{"compound": "Al16Ni7Sc6", "space_group": "Fm-3m", "method": "r2SCAN", "plasma frequency ω_p [eV]": 2.04, "v_F,rms [×10⁵ m/s]": 2.14, "ρ_0λ product [×10⁻¹⁶ Ω m²]": 28.9, "current spin polarization [%]": 5}
{"compound": "Ti2VPt", "space_group": "P4/mmm", "method": "r2SCAN", "volume [Å3/atom]": 15.4}